DFT results

r²SCAN + T-matrix and Boltzmann transport run on rutile germanium dioxide in P4_2/mnm, magnesium at an interstitial site, q = +2, defect density 1×10²⁰ cm⁻³, without phonon-carrier scattering, orientational average (remark: this method missed its lab check on dopants that give free carriers; the defect's scattering is probably a little low) finished: κ_L reduction at room temperature = 37 %, defect-induced thermal resistivity at room temperature = 11 m K/kW
HSE06 (partly with r²SCAN force constants) + T-matrix and Boltzmann transport run on 3C-gallium phosphide, aluminum at an interstitial site, q = +1, defect density 1×10²⁰ cm⁻³, without phonon-carrier scattering (remark: the same calculation in r2SCAN missed its lab check on dopants that give free carriers; the defect's scattering is probably a little low; may not be converged in the phonon mesh) finished: κ_L reduction at room temperature = 69 %, defect-induced thermal resistivity at room temperature = 19 m K/kW
r²SCAN + T-matrix and Boltzmann transport run on w-indium nitride, vacancy on the N sublattice, q = +1, defect density 1×10²⁰ cm⁻³, without phonon-carrier scattering, orientational average (remark: this method missed its lab check on dopants that give free carriers; the defect's scattering is probably a little low; a lower structure may have been missed; this charge state may not be the stable one) finished: κ_L reduction at room temperature = 66 %, defect-induced thermal resistivity at room temperature = 16 m K/kW
HSE06 (partly with r²SCAN force constants) + T-matrix and Boltzmann transport run on cubic boron arsenide, sodium atom occupying a boron lattice site, 1×10²⁰ cm⁻³ defects in the -2 charge state, Na displaced on relaxation into an interstitial–vacancy-like pair, without phonon–carrier scattering (remark: the same calculation in r2SCAN missed its lab check on dopants that give free carriers; from a small supercell, whose images affect the defect strongly; rough, as a distortion around the defect is nearly unstable) finished: κ_L reduction at room temperature = 94 %, defect-induced thermal resistivity at room temperature = 9.7 m K/kW
HSE06 (partly with r²SCAN force constants) + T-matrix and Boltzmann transport run on hexagonal gallium nitride, lithium atom occupying a gallium lattice site, neutral defect with 2 unpaired electrons, concentration 1 × 10²⁰ cm⁻³, directionally averaged (remark: the same calculation in r2SCAN missed its lab check; leaves out scattering by the defect's spin or reorientation; the change in the bonds probably reaches beyond the atoms calculated; from a small supercell, whose images affect the defect strongly; rough, as its distortion may be an artifact of one k-point) finished: κ_L reduction at room temperature = 62 %, defect-induced thermal resistivity at room temperature = 6.9 m K/kW
PBEsol (partly with r²SCAN force constants) + T-matrix and Boltzmann transport run on MgO in Fm-3m, interstitial Zn, neutral, 1e20 defects/cm³ (remark: the same calculation in r2SCAN missed its lab check) finished: κ_L reduction at room temperature = 45 %, defect-induced thermal resistivity at room temperature = 15 m K/kW
HSE06 (partly with r²SCAN force constants) + T-matrix and Boltzmann transport run on wurtzite ZnO in P63mc, B on O's site, charge +3, B relaxed off the site, like an interstitial beside a vacancy, no free-carrier scattering, 1e20 defects/cm³, averaged over directions (remark: the same calculation in r2SCAN missed its lab check on dopants that give free carriers; the defect's scattering is probably a little low; from a small supercell, whose images affect the defect strongly; the force constants are rough) finished: κ_L reduction at room temperature = 63 %, defect-induced thermal resistivity at room temperature = 31 m K/kW
PBEsol (partly with r²SCAN force constants) + T-matrix and Boltzmann transport run on zinc-blende indium phosphide, carbon at an interstitial site, defect conc. 1E20/cm³, zero charge, 2 unpaired e⁻ (remark: the same calculation in r2SCAN missed its lab check; leaves out scattering by the defect's spin or reorientation) finished: κ_L reduction at room temperature = 62 %, defect-induced thermal resistivity at room temperature = 32 m K/kW